| crystal | symmetry | case | theory | dNN(Mn–P) at q = +2 [Å] | dNN(Mn–P) at q = 0 [Å] |
|---|---|---|---|---|---|
| ordered Ga0.75Al0.25P | #215 | Mn_i, an ordered alloy | r²SCAN | 2.40 | 2.38 |